First-principles data

With PBE0, we obtain for orthorhombic Sn$_{2}$SeTe (space group Amm2) (-3% isotropic strain within the (001) plane) (remark: doubtful: the run may have ended in a false, metastable or unconverged electronic or spin state) a calculated band gap of 0.0 eV.
Calculations on rhombohedral Pb$_{4}$S$_{3}$Se (space group R$\bar{3}$m) with HSE06 yield a calculated band gap of 0.7 eV.
Calculations on tetragonal Ta$_{3}$Si$_{5}$ (space group P4/mmm) (P = 5 GPa) with PBEsol yield a calculated band gap of 0.0 eV.
Calculations on trigonal MoHfN$_{2}$ (space group P$\bar{3}$m1) (+0.8% isotropic strain within the (10$\bar{1}$0) plane) with PBE yield a calculated band gap of 0.0 eV.